Compound	System	Theory	Remark	Mean cation Bader charge q_Bader in cation plane 1 [e]	Mean cation Bader charge q_Bader in cation plane 2 [e]	Mean cation Bader charge q_Bader in cation plane 3 [e]	Mean cation Bader charge q_Bader in cation plane 4 [e]	Mean cation Bader charge q_Bader in cation plane 5 [e]	Mean cation Bader charge q_Bader in cation plane 6 [e]
Pca2_1 Hf0.5Zr0.5O2(111) ferroelectric capacitor with Ir(111) electrodes under short-circuit boundary conditions	6 cation planes thick, ordered alloy, fcc Ir strained to fit the film, abrupt single-domain model, polarization counted from cubic fluorite, with 1/2 O added for each outermost cation at its top interface, polarized toward the top interface, planes counted from the interface that the polarization points away from	r2SCAN+rVV10	not checked against measurements	2.61	2.67	2.67	2.67	2.67	2.63
(0001)-oriented wurtzite AlN between short-circuited (110)-oriented RuAl electrodes	8 cation planes thick, CsCl-type RuAl strained to fit the film, abrupt single-domain model, polarized from bottom to top, with one N moved from the film's outermost layer into the electrode at the top interface, one per 83 Å², neutral cell, planes counted from the interface that the polarization points away from	r2SCAN+rVV10	not checked against measurements; the electrode is strained by up to 6.2%; an electrode reconstructed	2.39	2.40	2.40	2.40	2.40	2.40
short-circuited TiB2(0001)/Pca2_1-ZrO2(001)/TiB2(0001) heterostructure with each electrode terminated by its B plane	8 cation layers thick, AlB2-type TiB2 strained to match the film, single domain with abrupt interfaces, polarization relative to cubic fluorite, layers numbered along the polarization direction	r2SCAN+rVV10	not checked against measurements	2.58	2.68	2.68	2.68	2.68	2.68
short-circuited metal-insulator-metal stack (metal: W(110), insulator: wurtzite Al0.67Sc0.33N(0001))	8 cation planes thick, ordered alloy with zigzag chains of the rarer cation, bcc W strained to fit the film, abrupt single-domain model, with 1/3 N removed for each outermost cation at its top interface, polarized toward the top interface, planes counted from the interface that the polarization points away from	r2SCAN+rVV10	not checked against measurements	2.18	2.22	2.23	2.23	2.23	2.22
Pt(001)/P4mm-BaTiO3(001)/Pt(001) junction in short circuit	single-domain abrupt model, 17 cation planes ending in BaO, fcc Pt strained to the film, every outermost cation at the top interface swapped for Pb, P pointing away from the top interface, planes counted from the interface P points away from	r2SCAN+rVV10	not checked against measurements	1.36	2.29	1.56	2.28	1.56	2.28
short-circuited capacitor of tetragonal P4mm BaTiO3 (001) between a SrO-terminated SrRuO3(001) bottom electrode and a Pd(001) top electrode	17 cation planes thick, ending in TiO2, cubic perovskite SrRuO3 and fcc Pd strained to fit the film, abrupt single-domain model, polarized away from the top interface, reached by spontaneous reversal from the opposite polarity, planes counted from the interface that the polarization points away from	r2SCAN+rVV10	not checked against measurements	2.19	1.57	2.29	1.56	2.29	1.56
a shorted capacitor of polar (Pca21) Hf0.5Zr0.5O2 (001) between Si-ended CoSi2(001) electrodes	8 cation planes thick, ordered alloy, fluorite-type CoSi2 strained to fit the film, abrupt single-domain model, polarization counted from cubic fluorite, with 1/2 N added for each outermost cation at its top interface, polarized away from the top interface, planes counted from the interface that the polarization points away from	r2SCAN+rVV10	not checked against measurements; the electrode is strained by up to 5.1%	2.63	2.67	2.67	2.67	2.67	2.67
short-circuited HfN(111)/Pca2_1-Hf0.5Zr0.5O2(001)/HfN(111) heterostructure with each electrode terminated by its Hf plane	8 cation planes thick, ordered alloy, rock-salt HfN strained to fit the film, abrupt single-domain model, polarization counted from cubic fluorite, polarized from bottom to top, with one O moved from the film's outermost layer into the electrode at the top interface, one per 79 Å², neutral cell, planes counted from the interface that the polarization points away from	r2SCAN+rVV10	not checked against measurements; the electrode is strained by up to 5.3%; the film became distorted at an interface	2.26	2.67	2.67	2.67	2.67	2.64
short-circuited metal-insulator-metal stack (metal: Mo(110), insulator: wurtzite Al0.67Sc0.33N(0001))	8 cation planes thick, ordered alloy with zigzag chains of the rarer cation, bcc Mo strained to fit the film, abrupt single-domain model, with W in place of the metal of the electrode's first plane at its top interface, polarized toward the top interface, planes counted from the interface that the polarization points away from	r2SCAN+rVV10	not checked against measurements	2.18	2.23	2.23	2.23	2.23	2.23
(0001)-oriented wurtzite AlN between short-circuited (110)-oriented WSi2 electrodes	8 cation planes thick, tetragonal WSi2 strained to fit the film, abrupt single-domain model, polarized from bottom to top, with one N vacancy in the outermost layer at the bottom interface, one per 75 Å², neutral cell, planes counted from the interface that the polarization points away from	r2SCAN+rVV10	not checked against measurements; an electrode reconstructed	2.36	2.40	2.40	2.40	2.40	2.40
short-circuited metal-insulator-metal stack (metal: Ta(111), insulator: wurtzite Al0.86Sc0.14N(0001))	8 cation planes thick, ordered alloy with zigzag chains of the rarer cation, bcc Ta strained to fit the film, abrupt single-domain model, planes counted from the interface that the polarization points away from	r2SCAN+rVV10	not checked against measurements; an electrode reconstructed	2.31	2.32	2.32	2.32	2.32	2.32
a shorted capacitor of polar (Pca21) ZrO2 (001) between Ir(110) electrodes	8 cation planes thick, fcc Ir strained to fit the film, abrupt single-domain model, polarization counted from cubic fluorite, polarized from bottom to top, with one O moved from the film's outermost layer into the electrode at the bottom interface, one per 80 Å², neutral cell, planes counted from the interface that the polarization points away from	r2SCAN+rVV10	not checked against measurements	2.57	2.68	2.68	2.68	2.68	2.68
(111)-oriented polar orthorhombic ZrO2 (space group Pca2_1) between short-circuited (0001)-oriented ruthenium electrodes	6 cation planes thick, hcp Ru strained to fit the film, abrupt single-domain model, polarization counted from cubic fluorite, polarized from bottom to top, with one O vacancy just above cation plane 1 from the bottom (by its place in the cubic fluorite), on a site that is threefold in the bulk, one per 46 Å², neutral cell, planes counted from the interface that the polarization points away from	r2SCAN+rVV10	not checked against measurements; the vacancy moved to another sort of site, and these values are for that one	2.50	2.68	2.68	2.68	2.68	2.52
Rh(001)/P4mm-PbZr0.5Ti0.5O3(001)/Rh(001) junction in short circuit	16 cation planes thick, ending in (Zr,Ti)O2 below and PbO above, ordered alloy, fcc Rh strained to fit the film, single domain, polarized toward the top interface, planes counted from the interface that the polarization points away from	r2SCAN+rVV10	not checked against measurements; the electrode is strained by up to 6.0%	2.37	1.41	2.45	1.40	2.46	1.40
short-circuited TiN(111)/Pca2_1-ZrO2(001)/TiN(111) heterostructure with each electrode terminated by its Ti plane	8 cation planes thick, rock-salt TiN strained to fit the film, abrupt single-domain model, polarization counted from cubic fluorite, with 1/2 O removed for each outermost cation at its top interface, polarized away from the top interface, planes counted from the interface that the polarization points away from	r2SCAN+rVV10	not checked against measurements	1.96	2.67	2.68	2.68	2.68	2.68
tetragonal P4mm PbZr0.5Ti0.5O3(001) slab between two Rh-terminated RhAl(001) contacts held at the same potential	17 cation planes thick, ending in (Zr,Ti)O2, ordered alloy, CsCl-type RhAl strained to fit the film, abrupt single-domain model, planes counted from the interface that the polarization points away from	r2SCAN+rVV10	not checked against measurements; the electrode is strained by up to 5.2%	2.38	1.41	2.46	1.40	2.46	1.40
a shorted capacitor of wurtzite Zn0.67Mg0.33O (0001) between Zr(0001) electrodes	8 cation planes thick, ordered alloy with zigzag chains of the rarer cation, hcp Zr strained to fit the film, single domain, planes counted from the interface that the polarization points away from	r2SCAN+rVV10	not checked against measurements; an interface reacted	0.39	1.40	1.40	1.40	1.41	1.41
RuAl/Hf0.5Zr0.5O2/RuAl capacitor (polar Pca2_1 (001) film, (110) electrodes, short-circuited)	8 cation planes thick, ordered alloy, CsCl-type RuAl strained to fit the film, abrupt single-domain model, polarization counted from cubic fluorite, with 1/2 O removed for each outermost cation at its top interface, polarized away from the top interface, planes counted from the interface that the polarization points away from	r2SCAN+rVV10	not checked against measurements	2.36	2.67	2.67	2.67	2.67	2.67
(001)-oriented polar orthorhombic ZrO2 (space group Pca2_1) between short-circuited (110)-oriented molybdenum electrodes	8 cation planes thick, bcc Mo strained to fit the film, abrupt single-domain model, polarization counted from cubic fluorite, with 1/2 O removed and 1/2 F added for each outermost cation at its top interface, polarized toward the top interface, planes counted from the interface that the polarization points away from	r2SCAN+rVV10	not checked against measurements	2.46	2.68	2.68	2.68	2.68	2.68
(001)-oriented polar orthorhombic Hf0.5Zr0.5O2 (space group Pca2_1) between short-circuited (110)-oriented tungsten electrodes	8 cation planes thick, ordered alloy, bcc W strained to fit the film, abrupt single-domain model, polarization counted from cubic fluorite, with Ta in place of the metal of the electrode's first plane at its top interface, polarized away from the top interface, planes counted from the interface that the polarization points away from	r2SCAN+rVV10	not checked against measurements	2.38	2.67	2.67	2.67	2.67	2.67